First-principles data

With LAK, we obtain for ordered Ga0.5Al0.5P [Cm] (ordered Cm structure with 50% unlike-atom pairs) (remark: doubtful: it includes the strain energy of another functional's geometry) an E − E(Cm order, 44% unlike pairs) of 0.153 meV per atom.
Calculations on Cd2SSe [Cm] with r²SCAN yield an E − E(Cm order, 44% unlike pairs) of 1.301 meV per atom.
Calculations on Al2GaN3 [Cm] (ordered Cm structure with 50% unlike-atom pairs) with MACE-MPA-0 (machine-learned potential) yield an E − E(Cm order, 44% unlike pairs) of -3.489 meV per atom.
Calculations on InGa2Sb3 [Cm] (Cm order with 50% unlike pairs) with HSE06 (remark: doubtful: it includes the strain energy of another functional's geometry) yield an E − E(Cm order, 44% unlike pairs) of -5.474 meV per atom.